Computed values

Q: What does optB88-vdW//r2SCAN+rVV10 give for HfCl4 adsorbed on a full inhibitor layer of 2,2,6,6-tetramethyl-3,5-heptanedione (enol) (bound by Hthd + OH* → C11H19O2* + H2O; 1.4 per nm²), less one molecule per cell, on amorphous SiO2 with 4.1 OH per nm² (1.45 nm² cell) (remark: not checked against measurements; one patch of a glass that a learned potential made; the slab has a lower form)?
A: The molecular E$_{ads}$, negative for exothermic adsorption is -1.48 eV.

Q: What does ωB97M-V/C-PCM//B3LYP-D4 give for the aqueous cleavage of the Si-O bond of SiF2-O in the ring SiF2O(SiH2O)3 (a cluster model of SiO2) by OH⁻ (microsolvated by 3 extra waters, 1 mol/L etchant, associative route) (remark: this method missed its lab check; the change with temperature is unreliable)?
A: The log10 of the Eyring rate constant per bond (s⁻¹) at 80 °C and 1 M etchant is 4.0.

Task: estimate the PBEsol (partly with r2SCAN force constants) + T-matrix and Boltzmann transport result for oxygen vacancies in bromellite (BeO) (charge state 0, orientational average) (remark: the same calculation in r2SCAN missed its lab check; a lower structure may have been missed; this charge state may not be the stable one).
Answer: number density of defects degrading the 300 K lattice thermal conductivity by 10% 1.7e+19 cm⁻³ and number density of defects degrading the 300 K lattice thermal conductivity by 50% 2.3e+20 cm⁻³

Task: estimate the r2SCAN meta-GGA result for an antimony–oxygen defect pair ($\mathrm{Sb_{Si}}$–$\mathrm{O_{i}}$) in diamond cubic Si (space group Fd$\bar{3}$m, #227) (charge state +1) (remark: such values missed their lab check; one k-point can split like atoms by about 0.3 eV; the frozen core may make Si's shifts 10 to 20% too large).
Answer: initial-state ΔE$_B$(Si 2p) w.r.t. perfect crystal (one atom at r = 3.8 Å from defect center, higher-valued of 2 site types at this r) 0.59 eV, Si 2p ΔBE (initial state, defective minus perfect crystal, 2-atom average at 4.0 Å from the defect center) 0.35 eV, Si 2p binding energy shift relative to defect-free bulk in the initial-state approximation (single atom 4.6 Å from the defect centre) 0.02 eV, Si 2p binding energy shift relative to defect-free bulk in the initial-state approximation (single atom 4.8 Å from the defect centre) 0.28 eV, Si 2p ΔBE (initial state, defective minus perfect crystal, 2-atom average at 5.2 Å from the defect center) 0.26 eV and Si 2p binding energy shift relative to defect-free bulk in the initial-state approximation (single atom 5.4 Å from the defect centre) 0.28 eV

Task: estimate the optB88-vdW//rev-vdW-DF2 result for the reaction AlHCl* → AlH* + Cl* on Al-terminated RuAl(100) (remark: this method puts whole depositions too far uphill).
Answer: energy of reaction with all species adsorbed separately 0.14 eV

Q: What does r2SCAN+rVV10 give for the reaction C3H7Cl2Si* + H* → C3H8 + Cl2Si* at a full inhibitor layer of trichloro(propyl)silane (bound by Si(nPr)Cl3 + H* → SiC3H7Cl2* + HCl; 2.7 per nm²) on amorphous Al$_2$O$_3$ with 7.2×10¹⁴ OH/cm² (1.11 nm² surface unit cell) (remark: this method missed its lab check on layers' densities and losses; a lower path may exist; one patch of a glass that a learned potential made; the saddle may be that of another motion; the slab has a lower form)?
A: The activation barrier is 2.33 eV.

Task: estimate the r2SCAN with semicore states result for an In atom (bonded to 5 O at 2.05 to 2.19 Å) in amorphous indium gallium zinc oxide with an atomic ratio of In:Ga:Zn = 4:2:3 (defect-free, melt-quenched sample 6) (remark: such values missed their lab check, which had only other elements; a learned potential made the glass).
Answer: ¹¹⁵In quadrupolar coupling constant C_Q 261 MHz

Task: estimate the ωB97M-V//ωB97X-D3(BJ) result for the gas-phase dissociative ionization e⁻ + TaCl5(CO) → TaCl4(CO)⁺ + Cl + 2 e⁻ (remark: not checked against measurements).
Answer: thermochemical threshold E$_{th}$(0 K) 10.76 eV

Q: What does ωB97M-V/C-PCM//B3LYP-D4 give for the aq. reaction forming Si(OH)$_4$ plus GeCl(OH)$_3$ from HCl plus Si(OH)$_3$(OGe(OH)$_3$) (purely implicit solvation in pure water, undissociated molecules at 1 M) (remark: checked against only a few measurements)?
A: The reaction Gibbs energy Δ$_r$G at 25 °C is -22.0 kJ/mol.

Task: estimate the HSE06 on r2SCAN geometries result for La-doped ZnO (P63mc, 2.78% of Zn sites substituted, 1.2×10²¹ cm⁻³) (periodic dopants in charge state q = 0, undoped lattice parameters from r2SCAN, w/o SOC) (remark: not checked against measurements).
Answer: E$_F$ − E$_C$ 1.181 eV

Q: What does HSE06 hybrid DFT give for an oxygen–vacancy defect pair ($\mathrm{O_{N}}$–$\mathrm{V_{N}}$) in wurtzite AlN (space group P6$_3$mc, #186) (lowest-energy configuration for each charge state) (remark: not checked against measurements)?
A: The (+1/0) charge transition level above the VBM at -1.5% hydrostatic volume change is 3.919 eV, the (+1/0) charge transition level above the VBM at +1.5% hydrostatic volume change is 3.886 eV, the (+1/0) charge transition level above the VBM at -2% biaxial strain in the (001) plane is 4.030 eV, the thermodynamic transition level (+1/0) relative to the valence band maximum, uniaxial stress along [100] giving -1% strain, energetically preferred orientation is 3.904 eV and the thermodynamic transition level (+1/0) relative to the valence band maximum, uniaxial stress along [100] giving +1% strain, energetically preferred orientation is 3.839 eV.

Task: estimate the LAK on r2SCAN geometries result for an O atom (neighbours Ga at 1.80 Å (which has 3 O), In at 2.16 Å (5 O), In at 2.18 Å (6 O); 2.92 Å from the defect) at an O vacancy (charge +1; the missing O was bonded to 2 In and 1 Ga; nearest metals Ga at 1.7 Å, In at 1.9 Å, In at 2.4 Å, Zn at 3.2 Å and Zn at 3.3 Å) in non-crystalline InGaZnO$_4$ formed by cooling at 3 kelvin per picosecond (remark: a learned potential made the glass; this form is never the stable one in HSE06).
Answer: integrated s spin density within the atom's PAW sphere 0.005 electrons and p-orbital spin population in the atom's PAW sphere 0.065 electrons